First-principles data

The (100) surface plane of orthorhombic CuGe2P3 in Imm2 (7.6 Å film) was studied in DFT (r2SCAN), where its surface energy σ equals 0.87 J m-2.
Within hybrid DFT (HSE06), a neutral vacancy on the zinc sublattice (VZn) (site 2 of 3) in tetragonal Ba2Au3Zn4Al in P-4m2 (40-atom cell) is found to have a DOS near EF (about ±0.4 eV) of 0.426 states/eV per atom.
Within DFT (r2SCAN), orthorhombic Zn5STe4 in Imm2 is found to have a direction-averaged hole mass mh (harmonic mean) of 0.380 m_e.
Cd4SSeTe2 in Amm2 was studied in DFT (PBEsol), where its calculated bandgap equals 0.39 eV.
Within r²SCAN+D3(BJ), the (001) surface plane of monoclinic Ba2NbN3 in C2/c (19.7 Å film) (remark: doubtful: it includes the strain energy of another functional's geometry) is found to have a surface energy σ of 0.88 J m-2.
A neutral vacancy on the aluminum sublattice (VAl) (site 3 of 3) in rhombohedral Ca2YAl9 in R-3m (48-atom cell) was studied in DFT-LDA, where its DOS near EF (about ±0.4 eV) equals 0.435 states/eV per atom.
Within DFT (PBEsol), the (010) surface plane of monoclinic BaFeN3 in C2/m (6.6 Å film) is found to have a surface energy σ of 0.50 J m-2.
A (11-20) film of Sc4Pt2CuZn (about 9 Å thick ({110} on the underlying cubic axes), with Au for the outermost Cu) was studied in DFT (PBEsol), where its DOS near EF (about ±0.2 eV) equals 0.817 states/eV per atom.
Within OFR2, Mo substituting for Fe in Co2FeAl in Fm-3m (1 in 8) is found to have a DOS near EF (about ±0.4 eV) of 0.336 states/eV per atom, a spin polarisation near the Fermi level of 37.12 %, a net μ_spin per cell of 37.98 Bohr magnetons and a largest local spin magnetic moment μ_spin of 2.806 Bohr magnetons.
A film with its surfaces parallel to the (0001) planes of Fe2Co2Ge (about 12 Å thick (on the ordered crystal's own axes), with Ru for the outermost Fe) was studied in GAM, where its calculated bandgap equals 0.00 eV.
Within r²SCAN+D3(BJ), a chlorine atom occupying a sulfur lattice site (ClS) (site 1 of 5) in monoclinic Sn3PtS5Se3 in Pm (1 in 10) is found to have an a-axis lattice constant of 6.402 Å, a unit-cell parameter b of 3.726 Å, a c lattice constant of 11.84 Å, an average distance from the impurity site to the 3 nearest atoms of 2.753 Å and a ΔV/V (per-atom volumes) of 0.907 %.
Within HSE06+D3(BJ), a two-dimensional structure of monoclinic Mo3S2Se3Te in Cm (2 layers) is found to have a calculated bandgap of 1.06 eV.
The (11-20) surface plane of trigonal Pb2CdSeTe2 in P3m1 (6.6 Å film) was studied in DFT (r2SCAN), where its calculated bandgap equals 0.89 eV.
The (110) surface plane of tetragonal Sc3Ni2Ga in P4/mmm (9.0 Å film) was studied in DFT-LDA, where its calculated bandgap equals 0.00 eV.
Within DFT (PBEsol), the (010) surface plane of monoclinic Ga5P3As2 in Cm (7.8 Å film) is found to have an electron affinity χ of 4.17 eV.
The (0001) surface plane of trigonal Cs2ThI6 in P-3m1 (6.8 Å film) was studied in hybrid DFT (HSE06), where its mean NN distance equals 3.270 Å, its film thickness t from the outermost nuclear positions equals 3.557 Å and its smallest interatomic separation equals 3.065 Å.
Within vdW-DF2, the (0001) surface of La2Y3 in R-3m (14.5 Å film) is found to have a DOS near EF (about ±0.2 eV) of 2.089 states/eV per atom.
A neutral gallium-on-antimony antisite defect (GaSb) (site 2 of 6) in orthorhombic InGa7Sb8 in Pmm2 (32-atom cell, from the pure elements) was studied in hybrid DFT (HSE06) (remark: doubtful: it includes the strain energy of another functional's geometry), where its ΔEf equals 1.59 eV.
Within DFT (r2SCAN), a germanium atom occupying an aluminum lattice site (GeAl) in rhombohedral InAlAsSb in R3m (1 in 7) is found to have an a-axis lattice constant of 4.361 Å, a c lattice constant of 21.25 Å, an average distance from the impurity site to the 4 nearest atoms of 2.666 Å and a ΔV/V (per-atom volumes) of 0.929 %.
Within DFT-LDA, a copper atom occupying a cadmium lattice site (CuCd) (site 1 of 3) in trigonal MgCd7O8 in P3m1 (14.3% Cu) is found to have a net μ_spin per cell of 1.025 Bohr magnetons and a largest local spin magnetic moment μ_spin of 0.566 Bohr magnetons.
Within DFT (PBEsol), the (100) surface plane of tetragonal ScGeSe in P4/nmm (9.2 Å film) is found to have a DOS near EF (about ±0.2 eV) of 0.388 states/eV per atom.
Within DFT (PBEsol), Cs2BaI4 in C2/m is found to have a polycrystalline shear wave velocity of 1.054 km s⁻¹ and a Debye temperature derived from elastic moduli of 94.88 K.
Within DFT (PBEsol), a neutral vacancy on the tellurium sublattice (VTe) (site 4 of 8) in triclinic Hg5Zn3Te8 in P1 (32-atom cell) is found to have a calculated maximum bandgap in the neighbourhood of the Fermi energy of 0.361 eV and a calculated E_LUMO − E_HOMO of 0.361 eV.
orthorhombic MoW3Pt4 in Fmm2 was studied in DFT (PBEsol), where its DOS near EF (about ±0.4 eV) equals 0.630 states/eV per atom and its formation energy referenced to the Pmma phases of MoPt and WPt equals -2.776 meV atom⁻¹.
The (100) surface plane of tetragonal SrAg2Bi2 in P4/nmm (4.7 Å film) was studied in DFT-LDA, where its DOS near EF (about ±0.2 eV) equals 0.297 states/eV per atom.
TmVO4 in I41/amd was studied in HISS, where its total magnetic moment per atom equals 0.33 μB per atom.
Within DFT (r2SCAN), the (11-20) surface of ZnAlAsS in R3m (9.8 Å film) is found to have a surface energy σ of 0.66 J m-2.
A bismuth atom occupying a silicon lattice site (BiSi) (next to 3 Ge and 1 Sn) in trigonal Sn5Ge4Si3 in P3m1 (1 in 9) was studied in B1WC (remark: doubtful), where its net μ_spin per cell equals 0.500 Bohr magnetons and its largest local spin magnetic moment μ_spin equals 0.044 Bohr magnetons.
Within DFT (r2SCAN), LaFe3B4O12 in R32 (remark: not the ground state) is found to have a largest local spin magnetic moment μ_spin of 4.097 Bohr magnetons.
Within DFT-LDA, the (001) surface of MgScGa in Pnma (12.4 Å film) is found to have a DOS near EF (about ±0.2 eV) of 0.883 states/eV per atom.
A neutral vacancy on the tantalum sublattice (VTa) in cubic Ta2CrFe in Fm-3m (32-atom cell) was studied in DFT (r2SCAN) (remark: doubtful), where its net μ_spin per cell equals 19.63 Bohr magnetons.
Within DFT (PBEsol), the (010) surface of BaZn2Al5 in Immm (11.0 Å film) is found to have a work function Φ of 4.05 eV.